DFT results

amorphous ZrO2 on amorphous SiO2, O atom (bonded to 2 Si at 1.62 to 1.63 Å and 1 Zr at 2.73 Å; 3.8 Å from the defect's centre; 0.7 Å into the amorphous SiO2 from the interface) at interstitial H (charge -1; 0.4 Å into the amorphous SiO2 from the interface) in a stack by PBEsol ΔSCF on HSE06 geometries (remark: atoms' shifts narrowly missed their lab check; one small model of the interface; includes a wider rearrangement of the stack; includes this model's interface dipole) -> ΔBE(O 1s) vs. the interior mean of defect-free amorphous ZrO2 1.53 eV, O 1s ΔBE (initial-state part, ref. mean BE inside a-ZrO2 without the defect) 0.08 eV, O 1s binding energy shift arising from final-state effects, relative to the average line inside the amorphous ZrO2 in the absence of the defect 1.45 eV